Calculated properties

According to ωB97M-V//r²SCAN+rVV10, the etch step *Ga + *OH + HF(g) + NH3(g) → *Ga-F + H2O(g) + NH3(g) (HF turning OH into H2O, with NH3 as the proton's relay) on OH/H₂O-terminated GaN(0001) (3:1 ratio, one ligand on every top Ga) (1.05 nm² cell) (remark: not checked against measurements; a barrierless path may exist; a higher saddle may lie on the way; the polar slab has an unscreened field; the saddle covers only a later part of the step; the saddle covers only part of the step; the saddle may be that of another motion; the surface is metastable, as it has a lower form) has a reverse barrier from an intermediate of 0.53 eV.
At the ωB97M-V/SMD//B3LYP-D4 level, rupture of the Si-O bond of Si(OH)₂-O in cyclic Si(OH)₂O(SiH₂O)₃ by H₃PO₄ in water, Si(OH)₂O(SiH₂O)₃ serving as a cluster model of SiO₂ (3 further explicit waters, etchant at 1 mol/L, an alternative to the lowest path found, associative path) (remark: this method missed its lab check) shows a free energy of activation ΔG_act (25 °C, max. rise from reactants or any prior minimum) of 76.6 kJ mol⁻¹.
According to PBEsol ΔSCF on r²SCAN+rVV10 geometries, an N atom (in C6H18N3V; bonded to 2 C and V; one of 3 alike) of the adsorbed product of the step Si-H* + V(NMe2)4 → Si-V(NMe2)3* + HNMe2 on H-covered Si(100)-p(2×1) with all dimers doubly occupied (one H per dimer Si) (coverage 0.85 per nm²) (remark: not checked against measurements; the product may have lower forms) has a ΔBE(N 1s) vs. gas-phase NH₃ (reference N bonded to 3 H) of -2.69 eV.
At the ωB97M(2) with measured sublimation enthalpies level, the reaction Pt(acac)2(g) + 19 O3(g) → Pt(s) + 6 CO2(g) + 4 CO(g) + 19 O2(g) + 7 H2O(g) (acac: acetylacetonate) (remark: the same calculation in ωB97M-V missed its lab check) shows a ΔH_298K for the reaction of -74.52 eV.
According to r2SCAN meta-GGA, a Si dangling bond with three Si back-bonds in the near-interface region of Si(001) covered by Al₂O₃ (0.5 Å into the Si from interface 2, the lower (001) face of Si against Al2O3, total charge 0, reaction: Si-F + H2O → Si-OH + HF) (remark: one path at one site in one model; only H's modes are counted, with one too many at the saddle; not checked against measurements) has a ΔZPE of the forward barrier for H of -0.063 eV, a ZPE(TS) − ZPE(initial state), D isotope of -0.045 eV, a ΔZPE of the reverse barrier with hydrogen of -0.018 eV, a zero-point contribution to the barrier of the back reaction with deuterium of -0.013 eV, a ZPE correction to the reaction energy (H) of -0.045 eV and a ZPE correction to the reaction energy (D) of -0.032 eV.
According to TASK, a •N≡Ga2Al dangling bond with an added F, near the interface of Si₃N₄ on polar-face Al₀.₂₅Ga₀.₇₅N (1.0 Å into the Al0.25Ga0.75N from interface 2, the N face, (000-1), of Al0.25Ga0.75N against Si3N4) (remark: one site in one model; the glass itself may hold the carrier; a lower structure may be missing; the passivant doesn't stay bonded at the defect; the defect moves or rebonds away from this site; a nearby site is lower; a lower state of another sort isn't counted; its depth differs with its charge; the same calculation in HSE06 missed its lab check) has a thermodynamic charge transition level ε(0/-1) referenced to the Al₀.₂₅Ga₀.₇₅N valence band maximum of 0.87 eV.
At the RPBE//rev-vdW-DF2 level, RuF adsorbed on RuAl(110) exposing both Al and Ru atoms (remark: the same calculation in rev-vdW-DF2 missed its lab check) shows a ΔEf (vs. Ru(s), HF(g), H₂(g)) of 0.44 eV.
According to LAK on r²SCAN geometries, an O atom (bonded to 1 In, 1 Ga and 1 Zn; 3.42 Å from the defect) at interstitial H (charge -1; as a hydroxyl; nearest metals Zn at 2.4 Å, Zn at 2.4 Å, Zn at 2.4 Å, Ga at 2.6 Å and In at 2.7 Å) in amorphous In-Ga-Zn-O (In:Ga:Zn = 5:1:6) (remark: such values missed their lab check; a learned potential made the glass; it may ionize in a larger cell; metals trap two of the electrons, and in HSE06 such forms are almost never as stable as charge +1; includes a lasting rearrangement of the glass) has a ¹⁷O quadrupole coupling constant (C_Q) of 3.70 MHz.
At the PBE0-D4//rev-vdW-DF2 level, the sublimation 1/2 Fe2(ptac)4(OEt)2(s) → FeC18F6H25O5(g) (molecular crystal, space group P-1, 1 formula unit per primitive cell) (remark: the same calculation in rev-vdW-DF2 missed its lab check on differences between like compounds) shows a vibrationless sublimation energy Δ_subE at 0 K of 155.7 kJ mol⁻¹ and a ΔH_subl at 298 K (est., static energy less 2RT) of 150.7 kJ mol⁻¹.
At the ωB97M-V/SMD//B3LYP-D4 level, the third transition state in the aqueous cleavage of the Si-Si bond of SiH(NH2)2-SiH3 (a cluster model of silicon-rich nitride) by HF (3 further explicit waters, etchant at 1 mol/L, associative path; at this point: Si-O forms) shows a Wiberg bond index of the Si–Si bond to the leaving group of 0.94, a net atomic charge of the silicon centre from intrinsic atomic orbitals of 1.19 e, a net atomic charge of the leaving Si from IAO population analysis of 0.34 e and a WBI(Si–O, forming) of 0.10.
At the r²SCAN-D4/SMD//B3LYP-D4 level, the splitting of the germanium model compound Ge(OH)₂F-GeH₃ at the Ge-Ge bond by the OH⁻ anion in water (3 further explicit waters, etchant at 1 mol/L, associative path) (remark: this method missed its lab check; ωB97M-V's barriers for Ge and SiGe are far above those from measured etch rates) shows a free energy of activation ΔG_act (25 °C, max. rise from reactants or any prior minimum) of 87.9 kJ mol⁻¹ and a decadic logarithm of the Eyring–Polanyi rate per bond in s⁻¹ at 25 °C with etchant at 1 mol dm⁻³ of -2.6.
At the optB88-vdW//rev-vdW-DF2 level, CCCH₂CH₂CHO* → CCCH₂CH₂CO* + H* on Ir(100) (remark: the same calculation in rev-vdW-DF2 missed its lab check) shows an activation barrier relative to the adsorbed reactant of 0.02 eV.
At the DD-r²SCAN level, the B–Be complex (B(C)–Be(C)) in cubic diamond (C) (in its lowest form at each charge) (remark: the pair may not be bound) shows a minimum eigenvalue of the elastic dipole tensor P(q = -2), electron chemical potential at the VBM (positive for a defect that expands the host) of 10.5 eV, a middle eigenvalue of the elastic dipole tensor, charge state -2, EF at the valence band maximum (positive for lattice expansion) of 20.7 eV and a P_max(q = -2, EF = E_VBM), largest eigenvalue of the elastic dipole tensor (positive = expansion) of 20.7 eV.
At the r²SCAN on HSE06 geometries level, Os on Zr's site in monoclinic ZrO2 (space group P21/c) (charge 0, spin 1, about C1 symmetry, nucleus: O with 1 Os at 2.05 Å and 3 Zr at 2.18 to 2.33 Å, 2.05 Å from the atom with the most spin) shows a ¹⁷O NQCC of -2.75 MHz and an atomic spin population (Voronoi partitioning) of 0.095 electrons.
According to HSE06 on r²SCAN geometries, an O atom (bonded to 1 In and 3 Zn; 3.37 Å from the defect) at an O vacancy holding one H (charge +1; as H on metal; the missing O was bonded to 1 In and 3 Zn; nearest metals Zn at 1.8 Å, In at 2.1 Å, Zn at 2.5 Å, Zn at 2.6 Å and Zn at 2.9 Å) in amorphous indium zinc oxide with an atomic In:Zn ratio of 1:3 (remark: such values missed their lab check; a learned potential made the glass) has a ¹⁷O quadrupole coupling constant (C_Q) of 4.48 MHz.
At the r2SCAN meta-GGA level, a Ga atom (bonded to 4 O at 1.81 to 1.88 Å) (the 2nd highest in coupling of 3 such) in a-InGaZnO₄ obtained at a quenching rate of 3 K ps⁻¹ (defect-free, quenched sample 6) (remark: such values missed their lab check; a learned potential made the glass) shows a ⁷¹Ga quadrupolar coupling constant C_Q of -11.8 MHz and a quadrupolar asymmetry parameter ηQ of 0.67.
At the HSE06 hybrid DFT level, the Ca–Si complex (Ca(Ga)–Si(Ga)) in β-Ga₂O₃ (space group C2/m) (in its lowest form at each charge) (remark: not checked against measurements) shows a transition level ε(1+/0) measured from the VBM of 0.51 eV, a pressure coefficient of the (+1/0) transition level relative to the valence band maximum of -7 meV/GPa and a pressure coefficient of EC − ε(+1/0) of 53 meV/GPa.
At the rev-vdW-DF2 level, the reaction CH3C(CH2)(CH3)NH2* → CH3C(CH)(CH3)NH2* + H* on W(110) (remark: this method missed its lab check) shows an activation barrier relative to the adsorbed reactant of 0.48 eV.
At the r²SCAN on HSE06 geometries level, the Sb–vacancy pair (E center) (Sb(Ge)–V(Ge)) in diamond-cubic Ge (space group Fd3̄m) (at the measured lattice, charge 0, spin 1/2, about Cs symmetry, nucleus: Ge with 4 Ge at 2.45 to 2.47 Å, 4.09 Å from the atom with the most spin) (remark: the isotropic part lacks core polarization) shows a ⁷³Ge isotropic HF parameter a of -16.1 MHz and a b(⁷³Ge) (hyperfine tensor with A∥ = a + 2b) of -2.15 MHz.
According to r2SCAN meta-GGA, an O atom (bonded to 4 In; to 3 In and 1 Ga without the defect; 2.27 Å from the defect) at an O vacancy (charge +2; the missing O was bonded to 4 In; nearest metals In at 1.8 Å, In at 2.3 Å, In at 2.5 Å, In at 2.8 Å and Ga at 3.5 Å) in amorphous indium gallium oxide with an atomic In:Ga ratio of 2:1 (remark: not checked against measurements; a learned potential made the glass; includes a lasting rearrangement of the glass; without the cell's charged background, about 0.2 eV higher per unit of positive charge; with the core hole its sign may differ) has an initial-state O 1s binding energy relative to the average for oxygen in the defect-free film of -0.16 eV and an O 1s BE shift (initial state only, same atom, defective minus pristine) of -0.23 eV.
According to PBEsol ΔSCF on r²SCAN+rVV10 geometries, an Al atom (bonded to O and 2 C, and to O of the surface) of intact adsorbed AlMe2(OiPr) on bare (100) face of MgO (coverage 0.71 per nm²) (remark: not checked against measurements) has an Al 2p3/2 core-level shift relative to Al bonded to O and 2 C in gas-phase AlMe2(OiPr) of -2.18 eV.
At the rev-vdW-DF2 level, an ordered monolayer of the thiol C11H22S (R-SH → RS* + ½ H2, R = undec-10-enyl) on bare Al(111) (4.84 molecules per nm², 1 per cell) (remark: this kind of calculation missed its lab check; such tilts were far too large) shows a tilt angle of the tails relative to the surface normal of 34 degrees.
At the PBE0-D3(BJ)/SMD//B3LYP-D4 with no outer waters level, the aqueous conversion of [NiCl4(H2O)2]⁻ (octahedral, doublet) to [NiCl4]⁻ (tetrahedral, quartet) (balanced by liquid water) (remark: not checked against measurements) shows a change in standard Gibbs free energy at 25 °C of -31.6 kJ mol⁻¹.
At the binary-encounter-Bethe (BEB) theory on G0W0 levels//ωB97X-D3(BJ) level, gaseous GeHMeCl (name: chlorohydrido(methyl)germanium) (remark: not checked against measurements) shows a 10 eV total electron ionisation (EI) cross-section of 0.177 Å², a 12 eV total electron ionisation (EI) cross-section of 0.554 Å², a 15 eV total electron ionisation (EI) cross-section of 1.98 Å², a 20 eV total electron ionisation (EI) cross-section of 4.70 Å², a 30 eV total electron ionisation (EI) cross-section of 8.22 Å² and a 50 eV total electron ionisation (EI) cross-section of 10.6 Å².
At the r²SCAN on HSE06 geometries level, B on Si's site next to P on Si's site in Si2N2O (space group Cmc21) (charge +1, spin 1/2, about C1 symmetry, nucleus: N with 1 B at 1.66 Å and 2 Si at 1.81 to 1.82 Å, with the most spin) (remark: not fully relaxed) shows an e²Qq/h (¹⁴N) of 3.24 MHz and an atomic spin population (Voronoi partitioning) of 0.724 electrons.
According to r2SCAN meta-GGA, C_O with added F near the a-SiO₂/a-InGaZnO₄ interface (1.7 Å into the amorphous InGaZnO4 from interface 1) (remark: one site in one model; includes a wider rearrangement of the stack; an unsure charge correction; not checked against measurements) has a dissociation energy for release of a free F atom, defect charge q = +5 in both initial and final states of 5.21 eV.
According to HSE06 ΔSCF on r²SCAN geometries, La on Hf's site next to interstitial Cu in monoclinic HfO2 (space group P21/c) (charge 0, atom: O with 1 Cu at 1.96 Å, 2 Hf at 2.11 to 2.12 Å and 1 La at 2.44 Å, 2.0 Å from the defect) (remark: such values missed their lab check) has an O 1s BE shift referenced to the same crystallographic site in the pristine host of 0.03 eV and an O 1s core-level binding energy shift relative to the average over O sites in the perfect crystal of -0.23 eV.
At the RPBE on r²SCAN geometries level, diffusion of interstitial Mo in nickel silicide (Ni₃Si) (space group Pm3̄m) (remark: not checked against measurements) shows a barrier to long-range 3D migration of 1.34 eV and a highest saddle-point energy along the Mo diffusion path relative to bulk Mo of 5.60 eV.
At the HSE06 hybrid DFT level, V_Si near the interface of SiO₂ on the 4H polytype of SiC, (112̄0) face (2.3 Å into the 4H-SiC from interface 1, at a site bonded to 4 C) (remark: one site in one model; the defect moves or rebonds away from this site; a broken-symmetry spin state; this method missed its lab check) shows a (0/-1) charge transition level above the VBM of 4H-SiC of 2.46 eV, a (0/-1) level below EC of 4H-SiC of 0.68 eV, an ε(0/-1) − E_VBM, a-SiO₂ of 4.85 eV and an E_CBM(a-SiO₂) − ε(0/-1) of 2.62 eV.
According to DD-r²SCAN, the F–vacancy complex (F(O)–V(O)) in corundum (Al₂O₃) (net spin 0 μB at charge -1 and 1 μB at charge -2) (remark: a lower electronic state was found; the same atoms are lower as another defect; such values missed their lab check) has a Franck-Condon photoionization energy for electron release from charge -2 of 2.66 eV and a vertical emission energy for radiative hole capture at charge state -2 of 7.49 eV.
At the r²SCAN ΔSCF on r²SCAN+rVV10 geometries level, a Cl atom (bonded to Mo) of intact adsorbed MoOCl4 on clean C54-TiSi₂(001) (coverage 0.64 per nm²) (remark: not checked against measurements; the thin slab distorts; the surface is metastable, as it has a lower form; partly dissociated, with a bond stretched by over 18%; at best metastable, as a reacted form is lower; a charge-transfer final state, so the main line may lie higher) shows a BE(Cl 2p3/2) + Φ(adsorbate-free surface) − BE(Cl 2p3/2, Cl bonded to Mo in MoOCl₄ gas) of -5.06 eV and an electronic relaxation part of the work-function-corrected chlorine 2p3/2 XPS shift vs. Cl attached to Mo in MoOCl₄ vapour (Φ of the adsorbate-free surface added) of -1.78 eV.
At the binary-encounter-Bethe (BEB) theory on G0W0 levels//ωB97X-D3(BJ) level, gaseous MgHEt (name: ethylhydridomagnesium) (remark: not checked against measurements) shows a 10 eV total electron ionisation (EI) cross-section of 0.254 Å², a 12 eV total electron ionisation (EI) cross-section of 0.920 Å², a 15 eV total electron ionisation (EI) cross-section of 2.48 Å², a 20 eV total electron ionisation (EI) cross-section of 5.02 Å², a 30 eV total electron ionisation (EI) cross-section of 8.11 Å² and a 50 eV total electron ionisation (EI) cross-section of 10.0 Å².